| Crystal | Space group | Case | Theory | Remark | Result |
|---|---|---|---|---|---|
| HfTiSSe3 | Pm | sheet, 1 layer | PBE+D3(BJ) | doubtful | mean density of states in a window of roughly ±0.2 eV centred on E_F 0.150 states/eV per atom |
| spinel MgAl2S4 | - | - | DFT (PBE) | - | heat of formation -1.2 eV/atom |
| monoclinic BeZnSTe | Cm, #8 | - | DFT (PBEsol) | - | hole eff. mass (directional harmonic avg.) 0.311 mₑ; G_H 37.17 GPa; VRH Young's modulus 94.33 GPa; Poisson's ratio (Voigt–Reuss–Hill average) 0.269; v_L (polycrystal) 4.959 km/s |
| trigonal CdZnO2 (11-20) surface | P3m1, #156 | 10.1 Å thick film | DFT (PBEsol) | - | computed smallest direct gap 0.660 eV |